DFT-r2SCAN predicts that the (010) face of paracostibite (CoSbS) (terminated by Sb over Co) has a surface energy σ of 0.9 J/m^2.

r2SCAN+rVV10 gives the (100) face of pentahydroborite (CaB₂O(OH)₆·2H₂O) (terminated by half a plane of H over O, H, half a plane of H and H) a surface energy σ of 0.5 J/m^2.

DFT-r2SCAN predicts that CuGe₂As₃(010) surface (space group #9) (terminated by CuGeAs₂ over Ge₂As₂) has a surface energy σ of 0.7 J/m^2.

r2SCAN+rVV10 gives the (100) surface of In4Te3 (space group Pnnm) (ending in In over InTe3) a surface energy σ of 0.5 J/m^2.

DFT-r2SCAN predicts that LaPd₂SbP(100) surface (space group #129) (terminated by LaPd₂SbP over LaPd₂SbP) has a surface energy σ of 1.0 J/m^2.

DFT-r2SCAN gives the (101) face of barium zirconium nitride (BaZrN₂) (space group #129) (terminated by Ba over N) a surface energy σ of 1.1 J/m^2.

DFT-r2SCAN predicts that the (001) face of Mg-Hg compound MgHg₂ (space group #139) (terminated by Hg over Mg) has a surface energy σ of 0.8 J/m^2.

r2SCAN+rVV10 gives the (001) face of vanadium oxide (V₂O₅) (space group #12) (terminated by O over V) a surface energy σ of 0.3 J/m^2.

DFT-r2SCAN predicts that the (101) face of Hg-Cd compound Hg₂Cd (space group #139) (terminated by Hg over Cd) has a surface energy σ of 0.4 J/m^2.

r2SCAN+rVV10 predicts that the (0001) surface of SrZn2Sb2 (space group P-3m1) (ending in Zn over Sb) has a surface energy σ of 0.5 J/m^2.

DFT-r2SCAN gives ZnSnAsP(001) surface (space group #24) (terminated by half a plane of As over Sn) a surface energy σ of 0.7 J/m^2.

DFT-r2SCAN predicts that the (100) surface of MnAu (space group P4/mmm) (ending in half a plane of Au over Mn) has a surface energy σ of 1.6 J/m^2.

DFT-r2SCAN gives the (310) face of molybdenum arsenide (Mo₅As₄) (space group #87) (terminated by As over Mo, As and Mo) a surface energy σ of 1.4 J/m^2.

DFT-r2SCAN predicts that the (112) surface of SrRuO4 (space group I41/a) (ending in O over O) has a surface energy σ of 0.6 J/m^2.

DFT-r2SCAN gives the (101̄1) face of sodium erbium selenide (NaErSe₂) (space group #166) (terminated by half a plane of Na over Se) a surface energy σ of 0.7 J/m^2.

DFT-r2SCAN gives the (001) face of Sr-Ag compound SrAg₂ (space group #74) (terminated by 2 Ag over Sr) a surface energy σ of 0.8 J/m^2.

DFT-r2SCAN predicts that Ir(101̄1) surface (space group #194) (terminated by half a plane of Ir over Ir and Ir) has a surface energy σ of 2.8 J/m^2.

DFT-r2SCAN gives scheelite ScVO₄(001) surface (terminated by 2 O over ScV) a surface energy σ of 0.7 J/m^2.

DFT-r2SCAN predicts that Ba₃In(BO₃)₃(101̄1) surface (space group #148) (terminated by half a plane of InO₂ over 2 O) has a surface energy σ of 1.1 J/m^2.

DFT-r2SCAN predicts that full-Heusler Fe₂NbAl(100) surface (space group #225) (terminated by half a plane of Fe over NbAl) has a surface energy σ of 3.6 J/m^2.

DFT-r2SCAN predicts that the (110) face of palladium selenide (Pd₂Se) (space group #15) (terminated by Se over Pd) has a surface energy σ of 0.7 J/m^2.

DFT-r2SCAN predicts that Sr₄Ga(CN₂)N₃(010) surface (space group #14) (terminated by half a plane of Sr over Sr) has a surface energy σ of 1.0 J/m^2.

r2SCAN+rVV10 predicts that the (110) surface of Sr3Al2Bi4 (space group C2/c) (ending in half a plane of Sr over Bi) has a surface energy σ of 0.7 J/m^2.

DFT-r2SCAN predicts that the (010) face of Ta-Pt compound TaPt₃ (space group #59) (terminated by half a plane of TaPt over 2 Pt) has a surface energy σ of 2.5 J/m^2.

r2SCAN+rVV10 gives the (001) surface of BaAg2BiP (space group P4/nmm) (ending in half a plane of Bi over Ag) a surface energy σ of 0.8 J/m^2.

r2SCAN+rVV10 predicts that the (101̄) face of strontium calcium selenide (Sr₅CaSe₆) (space group #12) (terminated by Sr₅CaSe₆ over Sr₅CaSe₆) has a surface energy σ of 0.5 J/m^2.

DFT-r2SCAN gives the (101) face of Cr-Au compound CrAu₄ (space group #87) (terminated by Au over Au and Cr) a surface energy σ of 1.3 J/m^2.

DFT-r2SCAN predicts that the (101) face of Sc-Mg-Ru compound Sc₃MgRu₂ (space group #123) (terminated by Ru over Sc) has a surface energy σ of 1.8 J/m^2.

r2SCAN+U predicts that the (001) face of calcium vanadium oxide (CaV₄O₉) (space group #85) (terminated by Ca over 4 O and 4 V) has a surface energy σ of 0.5 J/m^2.

DFT-r2SCAN predicts that the (110) surface of SrO2 (space group I4/mmm) (ending in SrO2 over SrO2) has a surface energy σ of 0.6 J/m^2.

r2SCAN+rVV10 predicts that the (001) face of gold tin antimonide (Au₃Sn₂Sb₂) (space group #12) (terminated by Sb over Au) has a surface energy σ of 0.8 J/m^2.

r2SCAN+rVV10 predicts that the (101̄0) face of barium calcium telluride (Ba₂CaTe₃) (space group #164) (terminated by BaTe over CaTe) has a surface energy σ of 0.8 J/m^2.